DFT results

r2SCAN and r2SCAN+rVV10 gives GeP₂S₆ in R3, rhombohedral a clamped-ion dielectric permittivity ε(∞) of 7.14, an ε0 − ε∞ of 4.91, a RI of 2.67, an optical birefringence of 0.601, a reflectivity below the band gap of 0.207 and an electronic part of the polarisability (αel) of 30.7 Å³ per formula unit.
r2SCAN and r2SCAN+rVV10 gives ZnIn2Te4 in I-4 a clamped-ion dielectric permittivity ε(∞) of 8.73, an ε0 − ε∞ of 2.92, a RI of 2.95, an optical birefringence of 0.030, a reflectivity below the band gap of 0.244 and an electronic part of the polarisability (αel) of 40.2 Å³ per formula unit.
r2SCAN and r2SCAN+rVV10 gives Ba₂SnSb₂ in Cmc2₁, orthorhombic a clamped-ion dielectric permittivity ε(∞) of 13.0, an ε0 − ε∞ of 7.02, a RI of 3.61, an optical birefringence of 0.493, a reflectivity below the band gap of 0.320 and an electronic part of the polarisability (αel) of 36.2 Å³ per formula unit.
HSE06 predicts that Ba₂LaFe₃O₉ in P3̄m1, trigonal has a clamped-ion dielectric permittivity ε(∞) of 14.4, a RI of 3.79, an optical birefringence of 1.015, a reflectivity below the band gap of 0.340 and an electronic part of the polarisability (αel) of 35.8 Å³ per formula unit.
r2SCAN gives double perovskite LiSr₂ReO₆ in I4/m, tetragonal a clamped-ion dielectric permittivity ε(∞) of 4.35, an ε0 − ε∞ of 17.4, a RI of 2.08, an optical birefringence of 0.007, a reflectivity below the band gap of 0.124 and an electronic part of the polarisability (αel) of 15.3 Å³ per formula unit.
HSE06 gives olivine-type lithium cobalt phosphate a clamped-ion dielectric permittivity ε(∞) of 2.93, a RI of 1.71, an optical birefringence of 0.011, a reflectivity below the band gap of 0.069 and an electronic part of the polarisability (αel) of 6.63 Å³ per formula unit.
r2SCAN and r2SCAN+rVV10 gives As₂TeSe₂ in R3̄m, rhombohedral (remark: has imaginary modes) a clamped-ion dielectric permittivity ε(∞) of 39.0, a RI of 6.24, an optical birefringence of 2.025, a reflectivity below the band gap of 0.524, an electronic part of the polarisability (αel) of 27.3 Å³ per formula unit and a highest LO frequency of the IR-active modes of 213 1/cm.
HSE06 predicts that Ga₂V₂O₇ in C2/c, monoclinic has a clamped-ion dielectric permittivity ε(∞) of 4.48, a RI of 2.12, an optical birefringence of 0.261, a reflectivity below the band gap of 0.128 and an electronic part of the polarisability (αel) of 16.8 Å³ per formula unit.
When As2S3 (P21/c) is measured, the electronic permittivity is 7.5. When As2S3 (amorphous) is measured, the refractive index is 2.4 (fiber glass). When As2S3 (orpiment, P21/c) is measured, the size of the birefringence is 0.62 (at 589 nm). HSE06 predicts that As₂S₃ (arsenic trisulfide) in R3̄m, rhombohedral has a clamped-ion dielectric permittivity ε(∞) of 17.6, a RI of 4.19, an optical birefringence of 1.718, a reflectivity below the band gap of 0.378 and an electronic part of the polarisability (αel) of 20.6 Å³ per formula unit.
r2SCAN gives β-Dy₂B₄O₉ a clamped-ion dielectric permittivity ε(∞) of 3.40, an ε0 − ε∞ of 7.65, a RI of 1.85, an optical birefringence of 0.038, a reflectivity below the band gap of 0.088 and an electronic part of the polarisability (αel) of 14.6 Å³ per formula unit.
HSE06 predicts that Cs₂CeCl₆ (cesium hexachlorocerate(IV)) in P3̄m1, trigonal has a clamped-ion dielectric permittivity ε(∞) of 2.99, a RI of 1.73, an optical birefringence of 0.036, a reflectivity below the band gap of 0.072 and an electronic part of the polarisability (αel) of 27.2 Å³ per formula unit.
r2SCAN and r2SCAN+rVV10 gives CdZnSe₂ in I4̄2d, tetragonal a clamped-ion dielectric permittivity ε(∞) of 6.49, an ε0 − ε∞ of 3.24, a RI of 2.55, an optical birefringence of 0.023, a reflectivity below the band gap of 0.190 and an electronic part of the polarisability (αel) of 15.6 Å³ per formula unit.
r2SCAN gives InAl2N3 in Cmc21 a clamped-ion dielectric permittivity ε(∞) of 5.06, an ε0 − ε∞ of 4.68, a RI of 2.25, an optical birefringence of 0.047, a reflectivity below the band gap of 0.148 and an electronic part of the polarisability (αel) of 9.77 Å³ per formula unit.
HSE06 gives Mg₂VWO₆ in P1, triclinic a clamped-ion dielectric permittivity ε(∞) of 5.18, a RI of 2.28, an optical birefringence of 0.271, a reflectivity below the band gap of 0.152 and an electronic part of the polarisability (αel) of 14.6 Å³ per formula unit.
r2SCAN+U and HSE06 predicts that Ba₂VSi₂O₈ in P4bm, tetragonal has a clamped-ion dielectric permittivity ε(∞) of 3.03, an ε0 − ε∞ of 7.57, a RI of 1.74, an optical birefringence of 0.014, a reflectivity below the band gap of 0.073 and an electronic part of the polarisability (αel) of 18.2 Å³ per formula unit.
r2SCAN and HSE06 gives CuF3 in Im-3 a clamped-ion dielectric permittivity ε(∞) of 4.15, an ε0 − ε∞ of 2.77, a RI of 2.04, an optical birefringence of 0.000, a reflectivity below the band gap of 0.116 and an electronic part of the polarisability (αel) of 5.70 Å³ per formula unit.
As measured, Te (P3121) has an electronic permittivity of 38 (along c, 298 K), a refractive index of 4.8 (single crystal, at 10600 nm, light polarisation listed as parallel, [100] acoustic wave) and a size of the birefringence of 1.45 (single crystal). HSE06 gives tellurium-I a clamped-ion dielectric permittivity ε(∞) of 26.0, a RI of 5.10, an optical birefringence of 1.278, a reflectivity below the band gap of 0.452 and an electronic part of the polarisability (αel) of 7.30 Å³ per formula unit.
r2SCAN and r2SCAN+rVV10 predicts that Ag₂HgSiTe₃Se in Cm, monoclinic has a clamped-ion dielectric permittivity ε(∞) of 10.4, an ε0 − ε∞ of 3.99, a RI of 3.23, an optical birefringence of 0.547, a reflectivity below the band gap of 0.278 and an electronic part of the polarisability (αel) of 42.4 Å³ per formula unit.
HSE06 predicts that CuFeAlO₄ in P2₁, monoclinic has a clamped-ion dielectric permittivity ε(∞) of 4.47, a RI of 2.11, an optical birefringence of 0.089, a reflectivity below the band gap of 0.128 and an electronic part of the polarisability (αel) of 8.89 Å³ per formula unit.
HSE06 predicts that Sr₂Fe₂O₅ in Pbcm, orthorhombic has a clamped-ion dielectric permittivity ε(∞) of 4.37, a RI of 2.09, an optical birefringence of 0.074, a reflectivity below the band gap of 0.125 and an electronic part of the polarisability (αel) of 15.5 Å³ per formula unit.
HSE06 gives MgMn(CO₃)₂ in R3̄, rhombohedral a clamped-ion dielectric permittivity ε(∞) of 2.83, a RI of 1.68, an optical birefringence of 0.193, a reflectivity below the band gap of 0.065 and an electronic part of the polarisability (αel) of 8.86 Å³ per formula unit.
HSE06 predicts that GdTa₇O₁₉ in P6̄c2, hexagonal has a clamped-ion dielectric permittivity ε(∞) of 4.68, a RI of 2.16, an optical birefringence of 0.058, a reflectivity below the band gap of 0.135 and an electronic part of the polarisability (αel) of 43.9 Å³ per formula unit.
r2SCAN predicts that HfTi₂Pd₄Sb₄ in I4̄2m, tetragonal has a clamped-ion dielectric permittivity ε(∞) of 19.3, an ε0 − ε∞ of 3.60, a RI of 4.39, an optical birefringence of 0.016, a reflectivity below the band gap of 0.396 and an electronic part of the polarisability (αel) of 48.9 Å³ per formula unit.
r2SCAN+U and HSE06 gives CaTi3(BO3)4 in C2 (remark: has imaginary modes) a clamped-ion dielectric permittivity ε(∞) of 3.77, a RI of 1.94, an optical birefringence of 0.057, a reflectivity below the band gap of 0.102, an electronic part of the polarisability (αel) of 23.5 Å³ per formula unit and a highest LO frequency of the IR-active modes of 1450 1/cm.
r2SCAN and r2SCAN+rVV10 predicts that NaMg₂(SO₃)₂(OH)·H₂O in P1̄, triclinic has a clamped-ion dielectric permittivity ε(∞) of 2.53, an ε0 − ε∞ of 3.60, a RI of 1.59, an optical birefringence of 0.072, a reflectivity below the band gap of 0.052 and an electronic part of the polarisability (αel) of 14.0 Å³ per formula unit.
HSE06 gives SrIrTeO₆ in P312, trigonal a clamped-ion dielectric permittivity ε(∞) of 4.01, a RI of 2.00, an optical birefringence of 0.411, a reflectivity below the band gap of 0.111 and an electronic part of the polarisability (αel) of 15.3 Å³ per formula unit.
r2SCAN gives Na₃Rh(NO₂)₆ (sodium hexanitrorhodate(III)) in R3̄m, rhombohedral a clamped-ion dielectric permittivity ε(∞) of 2.93, an ε0 − ε∞ of 2.55, a RI of 1.71, an optical birefringence of 0.123, a reflectivity below the band gap of 0.069 and an electronic part of the polarisability (αel) of 25.0 Å³ per formula unit.
HSE06 predicts that Y3TaO7 in P-1 has a clamped-ion dielectric permittivity ε(∞) of 3.98, a RI of 1.99, an optical birefringence of 0.057, a reflectivity below the band gap of 0.110 and an electronic part of the polarisability (αel) of 17.4 Å³ per formula unit.
r2SCAN predicts that MgCd₂ZnO₄ in Imma, orthorhombic has a clamped-ion dielectric permittivity ε(∞) of 4.79, an ε0 − ε∞ of 13.2, a RI of 2.19, an optical birefringence of 0.001, a reflectivity below the band gap of 0.139 and an electronic part of the polarisability (αel) of 12.0 Å³ per formula unit.
r2SCAN and r2SCAN+rVV10 gives AsP₅ in Cm, monoclinic a clamped-ion dielectric permittivity ε(∞) of 11.9, an ε0 − ε∞ of 0.24, a RI of 3.44, an optical birefringence of 0.788, a reflectivity below the band gap of 0.302 and an electronic part of the polarisability (αel) of 23.3 Å³ per formula unit.
HSE06 gives TiGeVO6 in P42nm a clamped-ion dielectric permittivity ε(∞) of 5.71, a RI of 2.39, an optical birefringence of 0.129, a reflectivity below the band gap of 0.168 and an electronic part of the polarisability (αel) of 13.0 Å³ per formula unit.
HSE06 gives AgCu(BF₄)₂ in P3̄m1, trigonal a clamped-ion dielectric permittivity ε(∞) of 1.97, a RI of 1.40, an optical birefringence of 0.002, a reflectivity below the band gap of 0.028 and an electronic part of the polarisability (αel) of 9.27 Å³ per formula unit.